First-principles data

Crystal	System	Method	Shortest center-to-ligand Ru-O distance [Å]	max. central atom-ligand distance d(Ru-O) [Å]	Centre-to-ligand Ru–C distance [Å]	Smallest oxygen–ruthenium–oxygen angle [°]	θ_max(O–Ru–O) [°]	Smallest O-Ru-cod angle [degrees]
gaseous Ru(acac)2(cod)⁺	doublet, cation of: bis(acetylacetonato)(1,5-cyclooctadiene)ruthenium	ωB97X-D3(BJ)	1.973	2.031	2.295	83	169	95